Simulation summary

* Li4Tl(CN2)2(NH2) [Cmm2]: HSE06 with spin-orbit coupling Rashba contribution to the spin texture at the valence band edge (HSE06) 73 %